Calculated properties

transition-state theory on optB88-vdW//r²SCAN+rVV10 gives tricarbonyl(trimethylenemethane)ruthenium adsorbed on amorphous InGaZnO4 with 6.9 OH per nm² (1.16 nm² cell, gas at 10 Pa) (remark: not checked against measurements; one patch of a glass that a learned potential made; the slab has a lower form) a log₁₀ of the equilibrium fractional surface coverage of the undissociated molecule at 250 °C, reactions excluded of -4.9.
optB88-vdW//rev-vdW-DF2 gives the reaction Ti(N(CH3)2)2(NH2)Cl2* → Ti(N(CH3)2)2(HCl)(NH)Cl* on N/Ti-terminated TiN(100) (remark: this method puts whole depositions too far uphill) a ΔE_rxn (species adsorbed separately) of 1.42 eV.
r²SCAN ΔSCF on r²SCAN+rVV10 geometries gives a C atom (bonded to 3 H and Si; one of 3 alike) of intact adsorbed SiMe3(OMe) on O-covered Ir(111) (0.25 ML, fcc sites, 2×2) (adsorbed at an areal density of 0.98/nm²) (remark: not checked against measurements; a bond of the surface opens; the hole is probably overscreened in this small cell) a core-level C 1s binding-energy shift (relative to C bonded to 3 H and Si in gaseous SiMe3(OMe), after adding the adsorbate-free surface's work function) of 0.27 eV and a final-state (screening) part of the C 1s shift (relative to C bonded to 3 H and Si in gaseous SiMe3(OMe), after adding the adsorbate-free surface's work function) of -1.13 eV.
PBEsol on r²SCAN+rVV10 geometries gives rutile-phase TiO₂ with 1 substitutional Ge on the Ti sublattice per 8-formula-unit supercell (0% biaxially strained (001) layer, C2/m symmetry, axes in the ideal rutile setting, a ≤ b) (remark: not checked against measurements) an avg. Ti Born effective charge (BEC, aa component) of 6.06 e, an average Born dynamical charge of Ti along b of 6.06 e, an average Born effective charge of Ti along the c axis of 7.37 e, an avg. Ge Born effective charge (BEC, aa component) of 4.86 e, an average Born dynamical charge of Ge along b of 4.86 e and an average Born effective charge of Ge along the c axis of 5.39 e.